When Ti3VC2N2 (P4/mmm, #123) is calculated with BLYP, the electronic DOS in a window of about ±0.4 eV centered on the Fermi energy is 0.463 states/eV per atom.